First-principles data

lanthanum indate (space group P63/mmc, no. 194), ε_biax = -2.4% in the (0001) plane / HSE06 hybrid DFT (remark: doubtful: the k-points may have missed a band edge, or a crossing of bands) / computed electronic band gap: 3.7 eV
Hf3C2O (space group P-3m1, no. 164) / r2SCAN-L / computed electronic band gap: 0.0 eV
Sc4TiO8 (space group C2/m) / RS-DDH / computed electronic band gap: 5.0 eV
LaLuScCd3 (space group I4/mmm, no. 139), at the lattice parameters of LaLuScAg3 / HISS / computed electronic band gap: 0.0 eV
BaMgSi (space group Pnma) / DFT (PBEsol) (remark: doubtful: the gap is so narrow that the bands may be crossed or inverted) / computed electronic band gap: 0.1 eV
In2CoNiSb2 (space group R3m, no. 160), +1% equibiaxial strain in (10-10), other strain components zero / HSE06 hybrid DFT / computed electronic band gap: 0.0 eV
Au3VTe4 (space group P-43m, no. 215) / RS-DDH / computed electronic band gap: 1.0 eV
Rh10SnPb (space group C2/m, no. 12), -1% axial strain in the [100] direction / HSE06 hybrid DFT / computed electronic band gap: 0.0 eV